transition-state theory on r2SCAN+rVV10 predicts that the reaction [C4H9S]* + HfCl4 → Cl* + [C4H9S]HfCl3* at a full inhibitor layer of butanethiol (bound by BuSH + OH* → C4H9S* + H2O; 3.8 per nm²) on hydroxylated monoclinic HfO2(-111), with 2.3 terminal OH and 2.3 bridging OH per nm² (1.31 nm² cell, gas at 10 Pa) (remark: not checked against measurements; from a constrained structure, not a true saddle; in the adsorbed product the ligand only bridges to the surface; the product can fall back, so it assumes a further step that takes 1 s; the top may be a constrained point on the way into the layer; the top of the way in, as none of the reaction's own was located; with estimated vibrations) has a log10 of net reaction events per site per second at 150 °C, disregarding competing reactions of 1.9, a log10 of net reaction events per site per second at 250 °C, disregarding competing reactions of 1.2 and a log10 of net reaction events per site per second at 350 °C, disregarding competing reactions of -1.0.

rev-vdW-DF2//r2SCAN+rVV10 predicts that the reaction AlH3(NMe3) → AlH3* + NMe3 (AlH3(NMe3) = trihydrido(trimethylamine)aluminium) at a full inhibitor layer of (dimethylamino)trimethylsilane (bound by SiMe3(NMe2) + H* → SiC3H9* + C2H7N; 2.8 per nm²) on amorphous SiO2 with 4.1 OH per nm² (1.45 nm² cell) (remark: not checked against measurements; one patch of a glass that a learned potential made; the slab has a lower form) has a reaction energy including product desorption, relative to the separated reactants of 0.66 eV.

transition-state theory on optB88-vdW//r2SCAN+rVV10 gives the reaction Ru(acac)3 → Ru(acac)2* + acac* (Ru(acac)3 = tris(acetylacetonato)ruthenium) at a full inhibitor layer of butanethiol (bound by BuSH → C4H9S* + ½ H2; 5.7 per nm²), less one molecule per cell, on clean Ru(0001) (1.57 nm² supercell, gas pressure 10 Pa) (remark: not checked against measurements; a structure isn't fully relaxed; a surface atom is drawn up, over an unknown barrier; from a constrained structure, not a true saddle; the final products' energy is unknown; with estimated vibrations) a log10 of net reaction events per site per second at 150 °C, disregarding competing reactions of -64.2, a log10 of net reaction events per site per second at 250 °C, disregarding competing reactions of -53.3 and a log10 of net reaction events per site per second at 350 °C, disregarding competing reactions of -45.9.

transition-state theory on r2SCAN+rVV10 predicts that H2O adsorbed on a full inhibitor layer of trimethoxy(propyl)silane (bound by Si(nPr)(OMe)3 → SiC5H13O2* + CH3O*; 1.7 per nm²) on bare TiN(100) slab (in-plane cell area 1.78 nm²) (remark: this method missed its lab check on layers' densities and losses) has an Arrhenius parameter E<sub>a</sub> of molecular desorption at 250 °C of 0.61 eV, a log10(A<sub>des</sub> / s⁻¹) for molecular desorption at 250 °C of 16.8, a decadic logarithm of the molecular desorption rate constant in s⁻¹ at 150 °C of 9.5, a decadic logarithm of the molecular desorption rate constant in s⁻¹ at 250 °C of 10.9, a decadic logarithm of the molecular desorption rate constant in s⁻¹ at 350 °C of 11.9 and a decadic logarithm of the molecular desorption rate constant in s⁻¹ at 450 °C of 12.5.

transition-state theory on optB88-vdW//r2SCAN+rVV10 gives the reaction Ru(PhEt)(Et-chd) → Ru(Et-chd)* + PhEt* (Ru(PhEt)(Et-chd) = (1-ethyl-1,4-cyclohexadiene)(ethylbenzene)ruthenium) at a full inhibitor layer of acetylacetone (enol) (bound by Hacac → C5H7O2* + ½ H2; 2.7 per nm²), less one molecule per cell, on clean Cu(111) (1.48 nm² supercell, gas pressure 10 Pa) (remark: not checked against measurements; from a constrained structure, not a true saddle; the inhibitors move aside, over an unknown barrier; with estimated vibrations) an activation energy for reaction out of the adsorbed state from the Arrhenius equation at 250 °C of 0.32 eV, a log10(k/s⁻¹) from the adsorbed state at 250 °C of 11.0, a log10 of the reverse rate constant in s⁻¹ at 250 °C of 9.7 and a log10 of the one-way (forward) rate per site in s⁻¹ at 250 °C, with no reverse reaction of 4.1.

transition-state theory on optB88-vdW//r2SCAN+rVV10 predicts that the reaction MoCl5 → MoCl4* + Cl* at a full inhibitor layer of aniline (bound by aniline → C6H6N* + ½ H2; 2.7 per nm²) on clean W(110) (1.48 nm² supercell, gas pressure 10 Pa) (remark: not checked against measurements; from a constrained structure, not a true saddle; the inhibitors move aside, over an unknown barrier; with estimated vibrations) has an activation energy for reaction out of the adsorbed state from the Arrhenius equation at 400 °C of 0.19 eV, a log10(k/s⁻¹) from the adsorbed state at 400 °C of 11.8 and a log10 of the one-way (forward) rate per site in s⁻¹ at 400 °C, with no reverse reaction of 4.1.